{"compound": "low-density amorphous InGaZnO4 (5.53 g/cm³)", "system": "O atom (of a hydroxyl; neighbours Zn at 1.96 Å (which has 5 O), Zn at 2.11 Å (5 O), In at 2.26 Å (5 O); H at 0.974 Å; 0.97 Å from the defect) at interstitial H (charge +1; as a hydroxyl; nearest metals Zn at 2.3 Å, Zn at 2.4 Å, In at 2.5 Å, Ga at 2.7 Å and Ga at 3.4 Å)", "method": "r²SCAN", "remark": "not checked against measurements; a learned potential made the glass; without the cell's charged background, about 0.2 eV higher per unit of positive charge; with the core hole its sign may differ", "initial-state O 1s binding-energy shift (relative to its element's mean in the defect-free film) [eV]": 0.89, "initial-state O 1s binding-energy shift (relative to the same atom without the defect) [eV]": 1.29}
{"compound": "amorphous 1:1:2 indium-gallium-zinc oxide", "system": "O atom (bonded to 3 In and 1 Zn; 3.22 Å from the defect) at interstitial H (charge -1; as a hydroxyl; nearest metals Zn at 2.4 Å, Zn at 2.5 Å, In at 2.7 Å, Zn at 2.8 Å and Zn at 3.3 Å)", "method": "r²SCAN", "remark": "not checked against measurements; a learned potential made the glass; metals trap two of the electrons, and in HSE06 such forms are almost never as stable as charge +1; includes a lasting rearrangement of the glass; without the cell's charged background, about 0.2 eV higher per unit of positive charge; with the core hole its sign may differ", "initial-state O 1s binding-energy shift (relative to its element's mean in the defect-free film) [eV]": 0.36, "initial-state O 1s binding-energy shift (relative to the same atom without the defect) [eV]": 0.15}
{"compound": "amorphous 2:1:1 indium-gallium-zinc oxide", "system": "O atom (bonded to 3 In and 1 Ga; 2.92 Å from the defect) at an O vacancy holding one H (charge -1; as H on metal; the missing O was bonded to 2 In and 1 Ga; nearest metals Ga at 1.5 Å, In at 1.7 Å, In at 2.3 Å, Ga at 3.8 Å and In at 3.9 Å)", "method": "r²SCAN", "remark": "not checked against measurements; a learned potential made the glass; metals trap two of the electrons, and in HSE06 such forms are almost never as stable as charge +1; without the cell's charged background, about 0.2 eV higher per unit of positive charge; with the core hole its sign may differ", "initial-state O 1s binding-energy shift (relative to its element's mean in the defect-free film) [eV]": 0.15, "initial-state O 1s binding-energy shift (relative to the same atom without the defect) [eV]": -0.24}
{"compound": "amorphous 3:1:2 indium-gallium-zinc oxide", "system": "O atom (bonded to 1 Ga and 3 Zn; 3.78 Å from the defect) at interstitial H (charge -1; as H on metal; nearest metals Zn at 1.7 Å, Ga at 1.8 Å, In at 2.6 Å, Ga at 3.2 Å and Zn at 3.2 Å)", "method": "r²SCAN", "remark": "not checked against measurements; a learned potential made the glass; usually not the lowest form at this charge; without the cell's charged background, about 0.2 eV higher per unit of positive charge; with the core hole its sign may differ", "initial-state O 1s binding-energy shift (relative to its element's mean in the defect-free film) [eV]": 0.05, "initial-state O 1s binding-energy shift (relative to the same atom without the defect) [eV]": -0.48}
{"compound": "amorphous In-Zn oxide (In:Zn = 1:2)", "system": "O atom (bonded to 2 In and 2 Zn; 3.83 Å from the defect) at an O vacancy (charge +2; the missing O was bonded to 2 In and 2 Zn; nearest metals In at 2.2 Å, Zn at 2.3 Å, Zn at 2.4 Å, In at 2.6 Å and Zn at 3.4 Å)", "method": "r²SCAN", "remark": "not checked against measurements; a learned potential made the glass; includes a lasting rearrangement of the glass; without the cell's charged background, about 0.2 eV higher per unit of positive charge; with the core hole its sign may differ", "initial-state O 1s binding-energy shift (relative to its element's mean in the defect-free film) [eV]": 0.46, "initial-state O 1s binding-energy shift (relative to the same atom without the defect) [eV]": 0.33}
{"compound": "Ga2O3 (amorphous)", "system": "O atom (bonded to 3 Ga; 3.24 Å from the defect) at interstitial H (charge -1; as H on metal; nearest metals Ga at 1.6 Å, Ga at 2.3 Å, Ga at 2.6 Å, Ga at 2.7 Å and Ga at 3.1 Å)", "method": "r²SCAN", "remark": "not checked against measurements; a learned potential made the glass; usually not the lowest form at this charge; includes a lasting rearrangement of the glass; without the cell's charged background, about 0.2 eV higher per unit of positive charge; with the core hole its sign may differ", "initial-state O 1s binding-energy shift (relative to its element's mean in the defect-free film) [eV]": 0.67, "initial-state O 1s binding-energy shift (relative to the same atom without the defect) [eV]": 0.35}
{"compound": "amorphous 1:1:4 indium-gallium-zinc oxide", "system": "O atom (bonded to 1 In and 2 Zn; 3.11 Å from the defect) at interstitial H (charge -1; as a hydroxyl; nearest metals Zn at 2.2 Å, Zn at 2.3 Å, In at 2.5 Å, Zn at 2.7 Å and Zn at 2.9 Å)", "method": "r²SCAN", "remark": "not checked against measurements; a learned potential made the glass; metals trap two of the electrons, and in HSE06 such forms are almost never as stable as charge +1; includes a lasting rearrangement of the glass; without the cell's charged background, about 0.2 eV higher per unit of positive charge; with the core hole its sign may differ", "initial-state O 1s binding-energy shift (relative to its element's mean in the defect-free film) [eV]": -0.34, "initial-state O 1s binding-energy shift (relative to the same atom without the defect) [eV]": 0.30}
{"compound": "amorphous 4:2:3 indium-gallium-zinc oxide", "system": "O atom (bonded to 1 In, 1 Ga and 1 Zn; 3.06 Å from the defect) at interstitial H (charge -1; as H on metal; nearest metals In at 1.9 Å, Ga at 2.0 Å, Ga at 2.1 Å, Ga at 2.8 Å and Zn at 3.4 Å)", "method": "r²SCAN", "remark": "not checked against measurements; a learned potential made the glass; usually not the lowest form at this charge; without the cell's charged background, about 0.2 eV higher per unit of positive charge; with the core hole its sign may differ", "initial-state O 1s binding-energy shift (relative to its element's mean in the defect-free film) [eV]": -0.17, "initial-state O 1s binding-energy shift (relative to the same atom without the defect) [eV]": -0.05}
{"compound": "a-InZnO (In:Zn = 1:1)", "system": "O atom (bonded to 3 In; to 3 In and 1 Zn without the defect; 2.91 Å from the defect) at interstitial H (charge +1; as a hydroxyl; nearest metals In at 2.6 Å, In at 2.6 Å, In at 2.7 Å, In at 2.8 Å and In at 2.8 Å)", "method": "r²SCAN", "remark": "not checked against measurements; a learned potential made the glass; includes a lasting rearrangement of the glass; without the cell's charged background, about 0.2 eV higher per unit of positive charge; with the core hole its sign may differ", "initial-state O 1s binding-energy shift (relative to its element's mean in the defect-free film) [eV]": 0.06, "initial-state O 1s binding-energy shift (relative to the same atom without the defect) [eV]": -0.38}
{"compound": "amorphous 3:2:1 indium-gallium-zinc oxide", "system": "O atom (neighbours Ga at 1.83 Å (which has 4 O), In at 2.07 Å (5 O), In at 2.17 Å (6 O)), defect-free, quenched sample 1", "method": "r²SCAN", "remark": "not checked against measurements; a learned potential made the glass", "initial-state O 1s binding-energy shift (relative to its element's mean in the defect-free film) [eV]": 0.18}
{"compound": "amorphous 1:3:6 indium-gallium-zinc oxide", "system": "O atom (bonded to 1 Ga and 3 Zn; 2.24 Å from the defect) at an O vacancy holding two H (charge 0; as two H on metals; the missing O was bonded to 1 Ga and 3 Zn; nearest metals Ga at 1.9 Å, Zn at 2.0 Å, Zn at 2.0 Å, Zn at 2.3 Å and Ga at 3.4 Å)", "method": "r²SCAN", "remark": "not checked against measurements; a learned potential made the glass; with the core hole its sign may differ", "initial-state O 1s binding-energy shift (relative to its element's mean in the defect-free film) [eV]": 0.17, "initial-state O 1s binding-energy shift (relative to the same atom without the defect) [eV]": 0.08}
{"compound": "amorphous In-Ga-Zn oxide (In:Ga:Zn = 2:2:1)", "system": "O atom (bonded to 4 In; 3.25 Å from the defect) at interstitial H (charge -1; as a hydroxyl; nearest metals Ga at 2.3 Å, In at 2.7 Å, Ga at 2.9 Å, In at 2.9 Å and Ga at 2.9 Å)", "method": "r²SCAN", "remark": "not checked against measurements; a learned potential made the glass; metals trap two of the electrons, and in HSE06 such forms are almost never as stable as charge +1; without the cell's charged background, about 0.2 eV higher per unit of positive charge; with the core hole its sign may differ", "initial-state O 1s binding-energy shift (relative to its element's mean in the defect-free film) [eV]": 0.13, "initial-state O 1s binding-energy shift (relative to the same atom without the defect) [eV]": 0.20}
{"compound": "amorphous 4:1:1 indium-gallium-zinc oxide", "system": "O atom (bonded to 1 In, 1 Ga and 1 Zn; 3.00 Å from the defect) at interstitial H (charge +1; as a hydroxyl; nearest metals Ga at 2.4 Å, In at 2.7 Å, In at 2.7 Å, Ga at 2.9 Å and Ga at 3.1 Å)", "method": "r²SCAN", "remark": "not checked against measurements; a learned potential made the glass; without the cell's charged background, about 0.2 eV higher per unit of positive charge; with the core hole its sign may differ", "initial-state O 1s binding-energy shift (relative to its element's mean in the defect-free film) [eV]": 0.15, "initial-state O 1s binding-energy shift (relative to the same atom without the defect) [eV]": 0.23}
{"compound": "amorphous 10:1:1 indium-gallium-zinc oxide", "system": "O atom (bonded to 2 In and 1 Ga; to 3 In and 1 Ga without the defect; 2.27 Å from the defect) at an O vacancy (charge +2; the missing O was bonded to 2 In and 1 Ga; nearest metals In at 2.0 Å, In at 2.2 Å, Ga at 2.3 Å, In at 3.6 Å and Zn at 3.8 Å)", "method": "r²SCAN", "remark": "not checked against measurements; a learned potential made the glass; includes a lasting rearrangement of the glass; without the cell's charged background, about 0.2 eV higher per unit of positive charge; with the core hole its sign may differ", "initial-state O 1s binding-energy shift (relative to its element's mean in the defect-free film) [eV]": 0.74, "initial-state O 1s binding-energy shift (relative to the same atom without the defect) [eV]": 0.58}